| crystal | functional | elastic tensor component C$_{33}$ [GPa] | elastic tensor component C$_{44}$ [GPa] | elastic tensor component C$_{66}$ [GPa] | measured |
|---|---|---|---|---|---|
| defect stannite HgIn$_2$Te$_4$ | DFT-LDA | 44.4 | 20.6 | 27.0 | C33 = 44.7 GPa (defect stannite, single crystal, 77 K or room temperature, ultrasonic pulse superposition), C44 = 21.4 GPa (defect stannite, single crystal, 77 K or room temperature, ultrasonic pulse superposition), C66 = 24.1 GPa (defect stannite, single crystal, ultrasonic pulse superposition) |
| honeycomb lithium iridate | HSEsol | 198 | 53.3 | 69.0 | - |